{"compound": "F-terminated m-ZrO2(-111) (18.0 F nm⁻²)", "system": "reaction Zr(SCH3)2* + F* + CH3SH(g) → Zr(SCH3)3* + HF(g) at a top Zr atom (originally bonded to 6 F; already out on the surface, 6.4 Å from its lattice site), reconstructed surface, 1.33 nm² cell", "method": "ωB97M-V//r2SCAN+rVV10", "remark": "not checked against measurements; a state may be metastable; includes a rearrangement of the surface; the surface has many rebuilt forms, and lower ones may exist; the surface is metastable, as it has a lower form", "reaction energy of ligand uptake [eV]": 0.85}